1. C2H6/monolayer WS2, freestanding, coverage 0.72 per nm², intact: RPBE-D3//r2SCAN+rVV10 (remark: not checked against measurements) adsorption energy (negative if bound) -0.25 eV
2. chlorinated monoclinic HfO2(-111) with 2.3 terminal Cl per nm² and 6.9 bridging Cl per nm², recoil ejection of O from the surface, kick 50° from the outward normal at a random open azimuth to the O atom, which has 3 O-Hf bonds to the surface and lies 2.20 Å below the highest atom, 1.31 nm² cell at 0 K, one trajectory after a recoil of 14.02 eV: r2SCAN molecular dynamics (remark: may be off, as the trajectory didn't conserve energy well) rise in potential energy 6.41 fs into the simulation 2.36 eV, rise in potential energy 12.99 fs into the simulation 6.08 eV, rise in potential energy 22.59 fs into the simulation 8.86 eV, rise in potential energy 36 fs into the simulation 9.58 eV, rise in potential energy 49.25 fs into the simulation 10.50 eV, rise in potential energy 69.83 fs into the simulation 10.57 eV
3. bixbyite Y2O3(111) fluorinated to 3.1 bridge-bonded F atoms nm⁻², Cl atom (bonded to 3 Y of the surface) of reacted MoO2Cl2 (split into ClMoO2 (on O and Y) and Cl (on Y)), coverage 0.52 per nm²: r2SCAN ΔSCF on r2SCAN+rVV10 geometries (remark: its lab check passed, but had no case like this; other products may be lower) E_B(Cl 2p3/2) (adsorbate-free surface E_vac = 0, calibrated to one experimental line) 203.07 eV
4. near-interface V_O–F defect in the o-Hf0.5Zr0.5O2(100)/a-Al2O3 stack, 0.0 Å into the amorphous Al2O3 from interface 1: r²SCAN (remark: one site in one model; shallow levels aren't counted) stable charge across the gap of orthorhombic Hf0.5Zr0.5O2 1 e